Calculated properties

Within r²SCAN+rVV10, a surface Hf atom (bonded to 3 F and 3 O, and to Cl of the adsorbate; 2.6 Å below the adsorbate-free surface's top heavy atom) beside intact adsorbed TiCl4 on amorphous HfO2 with 6.7 F per nm² (coverage 0.84 per nm²) (remark: one small patch, and a learned potential made the glass; the surface is metastable, as it has a lower form; a bond of the surface opens) is found to have a shortest Hf–F bond length of 1.91 Å, a maximum Hf–F bond length of 2.40 Å, a shortest Hf–O bond length of 1.98 Å, a maximum Hf–O bond length of 2.10 Å and a substrate–adsorbate bond distance d(Hf–Cl) of 2.89 Å. P21/c Hf0.5Zr0.5O2 co-doped with 3.12% La on the cation sublattice and 1.56% H on the anion sublattice (fully relaxed Zr16Hf15LaO63H supercell, one special quasi-random structure) was studied in r²SCAN (remark: not checked against measurements), where its average ion-clamped dielectric constant ε∞ equals 4.71. A C atom (in C2H6N; bonded to 3 H and N; one of 2 alike) of reacted Zr(NMe2)4 (split into C6H18FN3Zr (with F from the slab, on O and Si) and C2H6N (on Si)) on (101) facet of SiO2 in the α-cristobalite phase capped with 4.9 F per nm² (surface coverage 0.61 nm⁻²) was studied in HSE06 ΔSCF on r²SCAN+rVV10 geometries (remark: its lab check passed, but had no case like this; other products may be lower), where its C 1s core-level binding energy (CLBE, from the surface's pre-adsorption vacuum level, aligned to one measured peak) equals 291.84 eV. Within r²SCAN+rVV10, polar Pca2₁ Hf0.5Zr0.5O2 with cation-site Sc and anion-site Cl fractions of 6.25% and 3.12% respectively (fully relaxed Hf15Zr15Sc2O62Cl2 supercell, one special quasi-random structure) (remark: not checked against measurements) is found to have an average ion-clamped dielectric constant ε∞ of 4.93. gaseous NbF4(PMe3) (name: tetrafluoro(trimethylphosphine)niobium) was studied in ωB97M-V//ωB97X-D3(BJ) (remark: not checked against measurements), where its adiabatic ionisation potential (AIP) equals 6.72 eV. O vacancy close to the Ge(001)/HfO2 interface (0.4 Å into the amorphous HfO2 from interface 1, the upper (001) face of Ge against HfO2, total charge 0, reaction: the O vacancy + H2 → 2 H on its cations) was studied in r²SCAN (remark: one path at one site in one model; the bonds that change differ from those named; only H's modes are counted; not checked against measurements), where its ZPE correction to Ea,fwd with ordinary hydrogen (protium) equals -0.033 eV, its zero-point energy contribution to the forward reaction barrier for deuterium equals -0.023 eV, its zero-point shift of the backward barrier, protium equals -0.039 eV, its zero-point contribution to the barrier of the back reaction with deuterium equals -0.028 eV, its ΔZPE of reaction for H equals 0.006 eV and its zero-point energy correction to the reaction energy, with deuterium equals 0.004 eV. Within r²SCAN, antipolar orthorhombic (Pbca) Hf0.5Zr0.5O2 doped with 6.25 cat.% Li, charge-compensated by oxygen vacancies on 4.69% of the O sites (fully relaxed Hf15Zr15Li2O61 supercell, one special quasi-random structure) (remark: not checked against measurements; the polar phase is strongly distorted) is found to have a ΔE vs. Pca2_1 of -4.2 meV per formula unit. Within LAK on r²SCAN geometries, an O atom (bonded to 1 In and 3 Zn at 1.92 to 2.15 Å) in amorphous indium zinc oxide with an atomic In:Zn ratio of 1:3 (defect-free quenched configuration #6) (remark: such values missed their lab check; a learned potential made the glass) is found to have a ¹⁷O quadrupole coupling C_Q (eQV_zz/h) of 0.81 MHz.